DFT results

We ran DFT (PBEsol) on a free-standing 2D crystal of Si₇C and found that its mean in-plane Young's modulus of the sheet is 84.65 N/m.
When a free-standing 2D crystal of ordered In₀.₅Ga₀.₅Te₀.₇₅Se₀.₂₅ is calculated with PET-MAD-S 1.6 (machine-learned potential), the mean in-plane Young's modulus of the sheet is 50.76 N/m and the energy of mixing from InGaSe2 and InGaTe2 as such sheets is -3.329 meV/atom.
We ran r²SCAN+D4 on a sheet of GaSe and found that its mean in-plane Young's modulus of the sheet is 78.84 N/m.
We ran DFT (r2SCAN) on a sheet of In3Ga3Se2STe3 and found that its mean in-plane Young's modulus of the sheet is 53.84 N/m.
We ran MACE-MPA-0 (machine-learned potential) on a sheet of PbI2 and found that its mean in-plane Young's modulus of the sheet is 13.67 N/m.
We ran DFT (PBEsol) on a sheet of AlBP2 and found that its mean in-plane Young's modulus of the sheet is 81.83 N/m.
We ran PET-OMAD-S (machine-learned potential) on a free-standing 2D crystal of Ga₃In₃S₃TeSe₂ and found that its mean in-plane Young's modulus of the sheet is 55.92 N/m.
When a free-standing 2D crystal of Ga₅InSe₃Te₂S is calculated with PET-OMat-S (machine-learned potential), the mean in-plane Young's modulus of the sheet is 57.42 N/m.
When a free-standing 2D crystal of ordered Zr₀.₅Ti₀.₅S₃ is calculated with PET-OMat-S (machine-learned potential), the mean in-plane Young's modulus of the sheet is 81.18 N/m and the energy of mixing from TiS3 and ZrS3 as such sheets is 18.25 meV/atom.
When a free-standing 2D crystal of C (carbon) is calculated with CHGNet 0.3.0 (machine-learned potential), the mean in-plane Young's modulus of the sheet is 225.1 N/m.
We ran DFT (PBEsol) on a free-standing 2D crystal of TaS₂ (tantalum disulfide) and found that its mean in-plane Young's modulus of the sheet is 108.3 N/m.
We ran DFT (PBE) on a sheet of Sn3GeC4 and found that its mean in-plane Young's modulus of the sheet is 106.9 N/m.
When a free-standing 2D crystal of ZrHf₂Se₃S₃ is calculated with SevenNet-l3i5 (machine-learned potential), the mean in-plane Young's modulus of the sheet is 56.86 N/m.
When a free-standing 2D crystal of HAlO₂ is calculated with r²SCAN+D3(BJ)-ATM, the mean in-plane Young's modulus of the sheet is 189.4 N/m.
We ran DFT (PBEsol) on a free-standing 2D crystal of AlP (aluminum phosphide) and found that its mean in-plane Young's modulus of the sheet is 56.15 N/m.
We ran Stillinger-Weber (force field) on a sheet of MoSe2 and found that its mean in-plane Young's modulus of the sheet is 103.2 N/m.
We ran SevenNet-l3i5 (machine-learned potential) on a free-standing 2D crystal of CrVCl₆ and found that its mean in-plane Young's modulus of the sheet is 26.73 N/m.
When a sheet of B2PN is calculated with DFT (PBE), the mean in-plane Young's modulus of the sheet is 175.0 N/m.
We ran PET-MAD-S 1.6 (machine-learned potential) on a free-standing 2D crystal of Ga₅AlSe₆ and found that its mean in-plane Young's modulus of the sheet is 73.41 N/m.
We ran GFN1-xTB (tight binding) on a sheet of WZrSe4 and found that its mean in-plane Young's modulus of the sheet is 56.16 N/m.
We ran DFT (PBE) on a sheet of ZrSn2S6 and found that its mean in-plane Young's modulus of the sheet is 54.50 N/m.
We ran GFN1-xTB (tight binding) on a sheet of SiGe3C4 and found that its mean in-plane Young's modulus of the sheet is 117.6 N/m.
We ran PET-MAD-S 1.6 (machine-learned potential) on a free-standing 2D crystal of ordered GaS₀.₅Se₀.₅ and found that its mean in-plane Young's modulus of the sheet is 78.58 N/m.
We ran PET-OMat-S+D3(BJ) (machine-learned potential) on a free-standing 2D crystal of BP (boron phosphide) and found that its mean in-plane Young's modulus of the sheet is 129.5 N/m.
We ran DFT (r2SCAN) on a sheet of In3AlGa2S3Se3 and found that its mean in-plane Young's modulus of the sheet is 66.60 N/m.
We ran PET-OMat-S+D3(BJ) (machine-learned potential) on a free-standing 2D crystal of Cd₂AsPO₆ and found that its mean in-plane Young's modulus of the sheet is 49.81 N/m.
We ran CHGNet 0.3.0 (machine-learned potential) on a free-standing 2D crystal of HfTeSe and found that its mean in-plane Young's modulus of the sheet is 19.09 N/m.
We ran SevenNet-l3i5 (machine-learned potential) on a free-standing 2D crystal of ordered In₀.₅Ga₀.₅Se and found that its mean in-plane Young's modulus of the sheet is 43.54 N/m.
When a free-standing 2D crystal of BN (boron nitride) is calculated with DFT (LDA), the mean in-plane Young's modulus of the sheet is 282.7 N/m.
We ran DFT (PBEsol) on a free-standing 2D crystal of Ga₆Se₃Te₂S and found that its mean in-plane Young's modulus of the sheet is 68.18 N/m.
When a free-standing 2D crystal of Al₆Te₃SeS₂ is calculated with MACE-MPA-0 (machine-learned potential), the mean in-plane Young's modulus of the sheet is 49.27 N/m.
When a free-standing 2D crystal of FePTe₃ is calculated with DFT (PBE), the mean in-plane Young's modulus of the sheet is 61.37 N/m.